Simulation summary

Formula & System & Theory & Remark & BE of occupied level 10 (levels counted from the highest, degeneracies grouped) [eV] & BE of occupied level 11 (levels counted from the highest, degeneracies grouped) [eV] & BE of occupied level 12 (levels counted from the highest, degeneracies grouped) [eV] \\
\hline
gaseous GeH(NMe2) & name: (dimethylamido)hydridogermanium & G0W0@ωB97X-D3(BJ)//ωB97X-D3(BJ) & not checked against measurements & 20.7 & 23.1 & 27.8 \\